DFT results

crystal	space group	functional	mean distance from Zn to its 12 nearest neighbours [Å]
orthorhombic V2AlZn5	C222, #21	DFT (PBEsol)	2.718